Calculated properties

Within DFT-PBEsol, the (001) surface plane of Rh2 Ta1 in I4_1/amd (film thickness 12.0 Å) is found to have a surface energy of 2.91 J/m².
Within DD-r²SCANH, Al3 Ga6 In1 P10 in P1 is found to have a calculated band gap of 2.46 eV.
Within optPBE-vdW, Pb_In (next to 1 In and 3 S) in Ga1 In3 S3 Se1 in Pm (sublattice concentration 1/12) is found to have a net spin moment of the cell of 0.998 μB and a largest spin moment on one atom of 0.192 μB.
Within r²SCAN+D3(BJ)-ATM, Ir substituting for Ge in GeS2 in I-42d (6.25% Ir) is found to have a net spin moment of the cell of 1 μB and a largest spin moment on one atom of 0.398 μB.